| Compound | Symmetry | Theory | Energy of formation [eV/atom] | observed |
|---|---|---|---|---|
| tetragonal MoSi2 | I4/mmm | RPBE on rescaled r2SCAN geometries | -0.5 | formation enthalpy = -131.9 kJ/mol, or -0.4557 eV/atom (298 K) |